First-principles data

When a two-dimensional crystal of Sn₂GeTe₅Se is calculated with MACE-MPA-0 (machine-learned potential), the mixing energy relative to isostructural Sn₂GeSe₆ and Sn₂GeTe₆ sheets is 9.723 meV/atom.